Simulation summary

La₄SbTe₇ in P4̄m2, point defect V_La⁰ (next to 9 Te), relative to the pure elements, supercell of 24 atoms; rMS-RPBEl (remark: doubtful: it includes the strain energy of another functional's geometry); formation enthalpy 5.69 eV
Ge₇SSe₂Te₄ in Cm, point defect V_Ge⁰ (site 4 of 7), relative to the pure elements, supercell of 42 atoms; r2SCAN meta-GGA; formation enthalpy 0.12 eV
Ca2Ag4ZnAl3 in P-4m2, neutral O interstitial, 30-atom cell, from the pure elements; HSE06 hybrid DFT (remark: doubtful: it includes the strain energy of another functional's geometry); formation enthalpy -3.49 eV
scandium aluminum tantalum oxide ScAlTa₂O₈ in Cmmm; DFT (PBEsol); bulk elastic modulus 211 GPa
MgPrPtIn₃ intermetallic in Pmma; DFT (PBEsol); density of states N(E) averaged over approximately EF ± 0.4 eV 1.168 states/eV per atom; spin polarization P close to the Fermi level 81.03 %; largest on-site spin moment 2.106 μB
AgInSn₃ intermetallic in C2/m, (110) face, film thickness 12.7 Å; DFT-LDA (remark: doubtful: it includes the strain energy of another functional's geometry); E_surf 0.57 J m-2
Mg₆YAg₄ intermetallic in P6̄m2, point defect Li_Mg (4-fold site), substituted fraction x = 1/18; DFT-LDA; density of states N(E) averaged over approximately EF ± 0.4 eV 0.432 states/eV per atom
Ir₄Co intermetallic in R3̄m, (101̄1) face, film thickness 9.3 Å; DFT (PBEsol); work function 5.29 eV